DFT results

Compound  Symmetry  Theory  Wavelength at the reflectance minimum [nm]  dip reflectance [%]
LaSbS  P4/nmm, tetragonal  r2SCAN+rVV10  440  28
Mg2AgGa  P4/mmm, tetragonal  r²SCAN  510  71
Li2Sr3Tl  P-3m1, trigonal  r²SCAN  620  50
CaCuGe  P6_3/mmc, hexagonal  r²SCAN  630  48
Ba2PdPtGa6  R-3m, rhombohedral  r²SCAN  510  55
Sc3Mg  P63/mmc  r²SCAN  630  48
Heusler LuPd2In  Fm-3m, cubic  r²SCAN  430  23
MgRuSn4  I4/mcm, tetragonal  r²SCAN  440  55
Ca2Au3ZnSi4  P-4m2  r²SCAN  690  41
Ba2Pt6ZnGe  C2/m, monoclinic  r²SCAN  700  48
CeNiZn  P-62m, hexagonal  r²SCAN  510  52
Sc3IrO  Pm-3m, cubic  r²SCAN  540  44